Computed values

We ran HSE06+D3 on LuCoC2 [Amm2] and found that its net magnetic moment is 0.00 μB/atom.
We ran DFT-LDA on V4O7 [P-1] and found that its net magnetic moment is 0.08 μB/atom.